According to DFT (PBE), a neutral vacancy on the Sn sublattice (V_Sn) (next to 3 Ag and 8 Pd) in AgPd6AuSn4 (P-3m1) (cell size N_atoms = 36) has a density of states within about 0.4 eV of the Fermi energy of 0.427 states/eV per atom.
At the DFT (PBEsol) level, neutral antisite Ga on the Te sublattice (Ga_Te) in Zr2GaBiTe2 (P-4m2) (cell size N_atoms = 24) shows a density of states within about 0.4 eV of the Fermi energy of 0.341 states/eV per atom.
At the r2SCAN meta-GGA level, an Ag substitutional on Ru (Ag_Ru) in B2 RuAl (1/16 substitution) (remark: doubtful) shows a density of states within about 0.4 eV of the Fermi energy of 0.608 states/eV per atom.
At the r2SCAN meta-GGA level, a neutral vacancy on the Ti sublattice (V_Ti) (next to 10 Al and 2 Ti) in Ti4PtAl7 (Pmmm) (cell size N_atoms = 24) shows a density of states within about 0.4 eV of the Fermi energy of 0.551 states/eV per atom.
According to DFT (PBEsol), MoCrC2 (P63/mmc) has a density of states within about 0.4 eV of the Fermi energy of 0.376 states/eV per atom.
According to r2SCAN meta-GGA, MoSn3S8 (R-3m) has a density of states within about 0.4 eV of the Fermi energy of 0.450 states/eV per atom.
According to LAK, Ni2TlS2 (I4/mmm) has a density of states within about 0.4 eV of the Fermi energy of 0.900 states/eV per atom.
At the DFT (PBE) level, a Ti substitutional on W (Ti_W) (next to 10 Si) in W3MoGeSi7 (Amm2) (1/6 substitution) shows a density of states within about 0.4 eV of the Fermi energy of 0.231 states/eV per atom.
At the DFT (PBE) level, Li21Al2Ga12 (P-1) (small pair separation) shows a density of states within about 0.4 eV of the Fermi energy of 0.183 states/eV per atom.
According to r2SCAN meta-GGA, NbRu3O8 (Cmmm) has a density of states within about 0.4 eV of the Fermi energy of 0.513 states/eV per atom.
According to LAK, a neutral C vacancy (site 3 of 3) in Ta3Ti2C5 (C2/m) (30-atom cell) has a density of states within about 0.4 eV of the Fermi energy of 0.278 states/eV per atom.
At the DFT (PBEsol) level, a Cd substitutional on Mg (Cd_Mg) (site 2 of 2) in SrCaMg4 (P63mc) (doped with 4.17% cadmium) shows a density of states within about 0.4 eV of the Fermi energy of 0.693 states/eV per atom.